First-principles data

We ran the study of adsorption in HSE06 (starting from r2SCAN's structures) on a (001)-oriented surface of tetragonal Nb5S2 (niobium sulfide) in I4/mmm, tetragonal and found that its Ead of H using HSE06 is 0.37 eV. We ran r²SCAN on orthorhombic Hf3GeN in Cmcm, orthorhombic and found that its mean atomic volume is 16.1 A^3/atom. When zircon scandium vanadate is calculated with r²SCAN, the crystal elongation from the Wulff construction is 1.28, the ECS flatness is 1, the area fraction of the dominant facet family in the Wulff shape is 45 %, the weighted surface energy of the Wulff shape is 0.739 J m-2, the E_f of a 5 nm nanoparticle is -3.078 eV/atom and the sphericity of the equilibrium crystal shape is 0.89. We ran r2SCAN+U on a neutral V vacancy in MgV4O10 in P-1 (V-rich) and found that its formation energy E_f is 6.93 eV. We ran HSE06 on cubic AgAl5S8 (silver aluminum sulfide) in F-43m, cubic and found that its calculated direct gap Eg^dir is 2.40 eV. We ran r²SCAN on triclinic Cu3MoSi8P12 in P1, triclinic and found that its D_calc is 3.37 g/cm^3, its energy above the convex hull of competing phases is 110 meV/atom, its E_coh per atom is 4.16 eV/atom and its electronic density of states at the Fermi level N(EF) is 0.24 per eV per atom. When rhombohedral YCu3S3 (yttrium copper sulfide) in R-3, rhombohedral is calculated with r²SCAN, the D_calc is 5.10 g/cm^3, the energy above the convex hull of competing phases is -3 meV/atom and the E_coh per atom is 4.54 eV/atom. When YCu3S3 (trigonal, P-3) is measured, the density is 4.9 g/cm³ (X-ray). When monoclinic CdPb2TeO6 in C2/c, monoclinic is calculated with r²SCAN, the magnetization M is 0.00 Bohr magnetons per atom.